{"compound": "MnFe4Co2", "space_group": "No. 42", "method": "MACE-MPA-0 (machine-learned potential)", "B_0 [GPa]": 175}
{"compound": "Ta2S3", "space_group": "No. 11", "method": "GAM", "density of states within about 0.2 eV of the Fermi energy [states/eV per atom]": 0.475}
{"compound": "(0 0 1)-oriented CrNi4 surface", "space_group": "No. 87", "system": "5.2 Å film", "method": "r²SCAN", "nearest-neighbor distance averaged over all atoms [angstrom]": 2.416, "film thickness t from the outermost nuclear positions [angstrom]": 3.958, "shortest interatomic contact [angstrom]": 2.386}
{"compound": "RuIr3", "space_group": "I4/mmm", "system": "Co substituting for Ru, 1 in 8", "method": "HISS", "density of states within about 0.4 eV of the Fermi energy [states/eV per atom]": 0.547, "spin polarisation near the Fermi level [%]": -3.56, "largest on-site spin moment [μB]": 2.468}
{"compound": "TaW5Mo6", "space_group": "Immm", "system": "(001) surface, 13.4 Å film", "method": "GGA-PBEsol", "surface energy [J m⁻²]": 3.35}
{"compound": "RbTe", "space_group": "No. 189", "system": "P_Te (site 2 of 2), 1 in 18", "method": "HSE", "remark": "doubtful: the cells may differ in a second way, such as a distortion that only some of them made, so their differences needn't come from the stated change", "total magnetization of the cell [μB]": 1, "largest on-site spin moment [μB]": 0.286}
{"compound": "Rh2P2SeS", "space_group": "P21", "method": "HSE", "mean interatomic distance between selenium and its 4 nearest neighbouring atoms [angstrom]": 2.404, "mean interatomic distance between sulfur and its 4 nearest neighbouring atoms [angstrom]": 2.359}
{"compound": "V7Si", "space_group": "I4/mmm", "system": "(100) surface, 10.5 Å film", "method": "HSE", "E_vac − E_F [eV]": 4.63}
{"compound": "In4Se3S", "space_group": "No. 10", "system": "atomically thin sheet, 1 layer", "method": "r²SCAN+D3(BJ)", "E_form [eV atom⁻¹]": -0.63}
{"compound": "Hf2TaIr", "space_group": "P4/mmm", "method": "r²SCAN", "density of states within about 0.2 eV of the Fermi energy [states/eV per atom]": 0.765, "average band velocity magnitude at E_F [10⁵ m/s]": 4.095}
{"compound": "Hf3SnO8", "space_group": "No. 12", "system": "neutral V_O (site 2 of 3), 36-atom cell, from the pure elements", "method": "r²SCAN", "energy of formation [eV]": 4.98}
{"compound": "CsLuTe2", "space_group": "No. 194", "method": "HSE", "m_e* [m0]": 0.42}